MACE-MPA-0 (machine-learned potential) gives a ZnSiN2(11-20) slab (R3m) (t_film = 7.7 Å) a surface energy of 0.99 J/m².

r2SCAN gives a freestanding sheet of Hf3S5Se (R3) (number of layers: 1) an ionization potential of 6.54 eV.

PBEsol predicts that a CoFe(100) slab (Cmmm) (t_film = 7.0 Å) has a work function of 4.13 eV.

LDA predicts that a HfZrO4(110) slab (I4_1/a) (t_film = 7.2 Å) has an ionization potential of 6.24 eV.

r2SCAN predicts that a neutral C vacancy (site 3 of 3) in SnSi5C6 (P31m) (36-atom cell) (remark: doubtful) has a calculated widest gap near the Fermi level of 1.337 eV.

PBEsol predicts that HfTi2Nb3C3N3 (Cm) has a formation energy of -1.23 eV per atom.

PBEsol gives a Pt2Pd3(001) slab (Immm) (t_film = 13.9 Å) a surface energy of 2.13 J/m².

PBEsol predicts that a B11 TiAg(100) slab (t_film = 7.2 Å) has a density of states within about 0.2 eV of the Fermi level of 0.925 states/eV per atom.

HSE06@PBE predicts that the (0001) surface of alpha-quartz BeF2 (P3121) (8.8 Å film) has an ionization potential of 11.55 eV.

HSE06@PBE gives the (001) surface of CdBiS2Cl (Pnma) (18.8 Å film) a calculated smallest direct gap of 1.862 eV.

PBE predicts that a Bi2O2Se(101) slab (I4/mmm) (t_film = 3.7 Å) has an electron affinity of 3.45 eV.

r2SCAN predicts that MgGe2O5 (Cmcm) has a calculated band gap of 3.25 eV.

PBE gives Cs2FI (R-3m) a volume of 41.9 Å³ per atom.

LDA gives a Na3VO4(100) slab (I-42m) (t_film = 7.5 Å) a calculated smallest direct gap of 1.837 eV.

LDA gives Y3BiCl12 (Im-3m) a shear modulus (Hill average) of 16.61 GPa, a Young's modulus (Hill average) of 44.13 GPa, a highest zone-centre vibration of the computed cell of 354.8 cm⁻¹ and a Poisson's ratio (Hill average) of 0.328.

PBE predicts that NaIn2 (P6/mmm) has a density of states within about 0.2 eV of the Fermi level of 0.471 states/eV per atom and a mean Fermi velocity of 8.703 10⁵ m/s.

PW91 gives a CoNiB2(100) slab (C2/m) (t_film = 10.8 Å) a density of states within about 0.2 eV of the Fermi level of 0.555 states/eV per atom.

LDA gives a neutral vacancy on the cadmium sublattice (site 3 of 3) in Cd3Hg2S5 (R3m) (cell size N_atoms = 30) a calculated gap between filled and empty levels of 0.000 eV.

HSE06 predicts that an Al2CTe(11-20) slab (R3m) (t_film = 3.6 Å) has an electron affinity of 3.25 eV.

rSCAN gives GeTiO3 (R-3) (remark: doubtful: it includes the strain energy of another functional's geometry) a formation energy of -2.50 eV per atom.

PBE gives a (11-20) surface slab of AlBN2 (approximately 9 Å thick, {110} in cubic notation, with antimony replacing the outermost nitrogen) a calculated band gap of 1.07 eV.

r2SCAN predicts that YMnAs2 (P4/nmm) has a density of states within about 0.2 eV of the Fermi level of 0.340 states/eV per atom, a spin polarisation near the Fermi level of 5.89 % and a largest spin moment on one atom of 3.631 μB.

LDA predicts that a LaCoSi(100) slab (P4/nmm) (t_film = 10.0 Å) (remark: doubtful: it includes the strain energy of another functional's geometry) has a surface energy of 1.41 J/m².

optB86b-vdW+U gives ScTiBiAlO6 (R3) a calculated band gap of 0.00 eV.